formula & space group & system & method & result \\
\hline
Hf4Ir7Si6 & Im-3m & 193Ir Mössbauer spectrum & r²SCAN & site-averaged isomer shift δIS (rel. to Ir metal) 0.02 mm/s \\
CsRb2Ca2Br7 & I4/mmm & - & r²SCAN+rVV10 & ab-plane effective electron mass 0.39 m_e; effective mass of electrons along the crystallographic c axis 0.42 m_e \\
Sb16S3 & R-3m, no. 166 & - & r²SCAN+rVV10 & unscreened plasma frequency 1.64 eV; RMS Fermi velocity 5.08 ×10⁵ m/s; ρ0 × λ 103 ×10⁻¹⁶ Ω m²; lowest Drude plasma frequency 1.14 eV; maximum plasma frequency 1.84 eV; resistivity × MFP along the best axis 83.1 ×10⁻¹⁶ Ω m² \\
Ni2ZrSnO6 & R3, no. 146 & - & r²SCAN+U & Pugh's ratio B/G 2.23; vl 6.96 km s⁻¹; transverse acoustic velocity 3.69 km s⁻¹; mean sound speed 4.12 km s⁻¹; Debye temperature (ΘD) 548 K; κph,min 1.6 W m-1 K-1 \\
La2PtCuAs2O2 & P-4m2, no. 115 & - & r²SCAN & ε2^inter(0.5 eV) 18; ε2^inter(0.75 eV) 9.4; ε2^inter(1 eV) 4.1; ε2^inter(1.25 eV) 1.6; ε2^inter(1.5 eV) 1.5; ε2^inter(2 eV) 0.58 \\
KNaCa2Br6 & R3, no. 146 & - & HSE06 & calculated Eg (direct) 5.82 eV; calculated Eg^SOC 5.67 eV; calculated smallest direct gap including spin–orbit coupling (SOC) 5.67 eV \\
CaHoCuS3 & Cmcm, no. 63 & - & r²SCAN & EFG Vzz (Ca) -1.57 ×10²¹ V/m²; (Vxx − Vyy)/Vzz at the Ca site 0.78; unsigned quadrupole coupling constant (QCC) of Ca 1.55 MHz; position of the highest-frequency peak in the calcium NQR spectrum 0.311 MHz; EFG Vzz (Cu) 1.31 ×10²¹ V/m²; (Vxx − Vyy)/Vzz at the Cu site 0.47 \\
Y2Pd4InGa3 & P-4m2, no. 115 & - & r²SCAN & electron occupation of the 4d subshell per yttrium atom 1.8; Y 4d-band center vs. EF (occupied states) -2.45 eV; electron occupation of the 4d subshell per palladium atom 9.3; Pd 4d-band center vs. EF (occupied states) -3.55 eV; electron occupation of the 5s subshell per indium atom 1.0; In 5s-band center vs. EF (occupied states) -6.12 eV \\